DFT results

| compound | case | method | remark | quadrupolar coupling constant of ⁹¹Zr [MHz] |
|---|---|---|---|---|
| baddeleyite (ZrO$_{2}$) | defect pair of N replacing O and an O vacancy (N$_\text{O}$–V$_\text{O}$), charge 0, spin 1/2, on the O site with 4 Zr at a mean 2.21 Å and the O site with 3 Zr at a mean 2.09 Å, about C1 symmetry, nucleus: Zr with 6 O at 2.04 to 2.27 Å, with the most spin | PBEsol on HSE06 geometries | not checked against measurements | -52.6 |